First-principles data

## rhombohedral AgSbSe2 in R-3m
HSE06 with spin-orbit coupling results
excess of the least direct gap over the band gap by HSE06 with spin-orbit coupling: 0.69 eV
narrowing of HSE06's band gap by spin-orbit coupling: 0.04 eV

## stannite Cu2HgSnTe4
HSE06 with spin-orbit coupling results
excess of the least direct gap over the band gap by HSE06 with spin-orbit coupling: 0.00 eV
narrowing of HSE06's band gap by spin-orbit coupling: 0.25 eV

## tetragonal PbS2 in I4/mcm
HSE06 with spin-orbit coupling results
excess of the least direct gap over the band gap by HSE06 with spin-orbit coupling: 0.87 eV
narrowing of HSE06's band gap by spin-orbit coupling: 0.28 eV

## tetragonal MgHg2CdTe4 in I-42m
HSE06 with spin-orbit coupling results
excess of the least direct gap over the band gap by HSE06 with spin-orbit coupling: 0.00 eV
narrowing of HSE06's band gap by spin-orbit coupling: 0.29 eV